Calculated properties

| compound | symmetry | functional | result | measured |
|---|---|---|---|---|
| Ca3BN4 | P4/mmm | DFT (PBEsol) | V/N 13.9 Å³ per atom | - |
| Cu2WSe4 | I-42m | HSE06+D3 | theoretical min. direct gap 2.10 eV; mass per unit volume 6.68 g/cm³; decomposition energy ΔEd (compound minus competing phases) 91 meV per atom | - |
| ThBeN2 | I-42d | r²SCAN+rVV10 | mass per unit volume 9.39 g/cm³; decomposition energy ΔEd (compound minus competing phases) 442 meV per atom; E_coh per atom 6.17 eV/atom | ThBeN2 (hexagonal): density 9.464 g/cm³ (X-ray density) |
| Hf2ZrN3I3 | Pmmn | HSE06 hybrid DFT | theoretical min. direct gap 2.44 eV; theoretical band gap including spin-orbit coupling 2.32 eV | - |
| AcNa3I6 | C2 | HSE06 hybrid DFT | theoretical energy gap 4.63 eV | - |
| PtGeS | Pca21 | an independent-particle absorption spectrum (r²SCAN, shifted to HSE06's gap) | independent-particle electronic dielectric constant 14.76; zero-frequency birefringence at the independent-particle level 0.027; zero-frequency IPA refractive index n(0) 3.84; variation of the optical absorption onset with polarisation 0.00 eV; theoretical optical absorption edge minus bandgap 0.58 eV | - |
| MgBiLiO4 | Imma | r2SCAN meta-GGA | E_form -1.80 eV/atom | - |
| matlockite (PbClF) | P4/nmm | the Bethe-Salpeter equation (on r²SCAN's bands) | Bethe-Salpeter binding energy Eb of the first singlet exciton 0.291 eV | - |